Simulation summary

- Al(C2H5)3 adsorbed on Al-terminated Al3Ti(110) precovered with 17.9 Ti per nm², 1.4 nm² cell: optB88-vdW//rev-vdW-DF2 (remark: the same calculation in rev-vdW-DF2 missed its lab check on clean surfaces; the program warned about an electronic state; an adsorbed state may be short-lived; it may split as it lands) Ead (negative = bound) -3.57 eV
- aqueous-phase Hf–O bond scission in the cluster model Hf(OH)3–OTi(OH)3 of doped or mixed HfO2, etchant H2O2 with its O–O bond unbroken, 3 added explicit waters, c(etchant) = 1 mol/L, via initial addition of the new group to the metal: r²SCAN-D4/SMD//B3LYP-D4 (remark: this method missed its lab check; includes the metal's uptake of water; the metal may hold too few waters; forms with a further bridge, which can be much lower, were left out) Gibbs energy of activation Δ‡G for TS1 measured from the isolated reactants (formation of the Hf-O bond, 25 °C) -27.3 kJ mol⁻¹, Gibbs free energy of the first intermediate (bond intact, new non-water ligand on the metal) relative to the separated reactants at 25 °C -51.0 kJ mol⁻¹, relative Gibbs energy of TS2 (hydrogen transfer, 25 °C, separated reactants as zero) -53.6 kJ mol⁻¹, Gibbs free energy of the second intermediate (bond intact, new non-water ligand on the metal) relative to the separated reactants at 25 °C -68.8 kJ mol⁻¹, Gibbs energy ΔG of transition state 3 (involving 2 hydrogen transfers) at 25 °C referenced to the reactants at infinite separation -40.5 kJ mol⁻¹